Calculated properties

* AlN, defect pair of a B-on-Al substitution and an Y-on-Al substitution, charge -1, spin 1/2, about Cs symmetry, nucleus: Al with 4 N at 1.89 to 1.92 Å, 3.13 Å from the atom with the most spin, mean of 2 alike: r²SCAN on HSE06 geometries quadrupole coupling constant CQ(²⁷Al) -2.34 MHz, integrated spin magnetization in the atom's Voronoi volume 0.017 electrons
* θ-Al2O3, defect pair of a Mg-on-Al substitution and an Al vacancy defect, charge -1, spin 3/2, on the Al site with 4 O at a mean 1.77 Å and the Al site with 6 O at a mean 1.93 Å, about Cs symmetry, nucleus: Al with 6 O at 1.80 to 1.99 Å, part of the defect, 6.25 Å from the atom with the most spin: DD-PBE0 on HSE06 geometries (remark: the ground state is unsure) quadrupole coupling constant CQ(²⁷Al) -7.19 MHz, integrated spin magnetization in the atom's Voronoi volume -0.003 electrons